Computed values

| formula | space group | functional | result |
|---|---|---|---|
| ErRhGe | Pnma | DFT (r2SCAN) | density ρ 10.43 g/cm³; ΔE vs. competing phases -32 meV atom⁻¹; D(EF) 0.37 per eV per atom |
| tetragonal Ba4SnS5 (130) surface | I4, tetragonal | r2SCAN+rVV10 | electron affinity χ from a semilocal functional 2.01 eV; ionization potential (semilocal DFT) 4.06 eV |